We ran HSE06 on the (100) surface of YbMn2Ge2 (I4/mmm) (5.8 Å film) (remark: doubtful) and found that its electron work function is 3.7 eV. We ran MACE-MPA-0 (machine-learned potential) on the (100) surface of tetragonal NiVBaP2 (I-4m2, tetragonal) (7.7 Å thin film) and found that its surface energy γ is 1.1 J m⁻².